| crystal | symmetry | theory | mean distance from Hf to its 2 nearest neighbours [Å] |
|---|---|---|---|
| orthorhombic Hf2Zr4FeSn2 | #38 | r²SCAN | 3.006 |
| orthorhombic Hf5ZrC2P2 | #38 | r²SCAN | 2.285 |